Compound & Symmetry & System & Functional & Remark & Result \\
\hline
cubic lead & Pm$\bar{3}$n & - & DFT-LDA & doubtful: the k-mesh, or the interpolation on it, may be too coarse & electronic density of states near the Fermi level (within about 0.2 eV) 0.653 states/eV per atom \\
orthorhombic SrAuGe$_2$ & Cmcm & - & BLYP & - & electronic density of states near the Fermi level (within about 0.2 eV) 0.390 states/eV per atom \\
hexagonal LaHgGa & P6$_3$/mmc & - & WC & - & electronic density of states near the Fermi level (within about 0.2 eV) 0.794 states/eV per atom \\
hexagonal CaAuP & P$\bar{6}$m2 & - & GGA-PBEsol & - & electronic density of states near the Fermi level (within about 0.2 eV) 0.249 states/eV per atom \\
TiFe4Zn & F-43m & +0.8% biaxial strain in the (110) plane & GGA-PBEsol & doubtful & electronic density of states near the Fermi level (within about 0.2 eV) 0.636 states/eV per atom; spin polarization P close to the Fermi level 9.97 %; largest local magnetic moment (spin contribution) 1.610 μB; strain energy per atom 1.451 meV/atom; average in-plane stress (σ$_{xx}$ + σ$_{yy}$)/2 (tensile > 0) 2.862 GPa \\
Fe3Sn & P63/mmc & +1% uniaxial strain along [1-100], other dimensions held & HISS & - & electronic density of states near the Fermi level (within about 0.2 eV) 0.265 states/eV per atom; spin polarization P close to the Fermi level -16.04 % \\
MgPtGa & P63/mmc & - & r²SCAN & - & electronic density of states near the Fermi level (within about 0.2 eV) 0.292 states/eV per atom; ΔE relative to I4mm -78.80 meV/atom \\
tetragonal CaCoSn & P4/nmm & - & DFT-LDA & - & electronic density of states near the Fermi level (within about 0.2 eV) 1.022 states/eV per atom; largest local magnetic moment (spin contribution) 0.003 μB \\